Formula & Space group & Functional & Computed band gap [eV] \\
\hline
Zr2TiPd2Ni2As4 & Pm & HSEsol & 0.00 \\